Calculated properties

* Mo(NH2)F2* decomposition to Mo(NH2)F* + F* over Mo/N-terminated β-Mo2N(001): rev-vdW-DF2 length of the breaking Mo-F bond in the transition state 3.58 Å, imaginary frequency of the transition state (magnitude, rigid slab) 105 cm^-1, net QTAIM charge on the adsorbate in the transition state -1.19 e, ΔE_ZPE‡ for the forward reaction -0.03 eV
* dissociation of adsorbed MoF into adsorbed Mo and F on Mo(321): rev-vdW-DF2 length of the breaking Mo-F bond in the transition state 2.64 Å, imaginary frequency of the transition state (magnitude, rigid slab) 152 cm^-1, net QTAIM charge on the adsorbate in the transition state -0.67 e, ΔE_ZPE‡ for the forward reaction -0.02 eV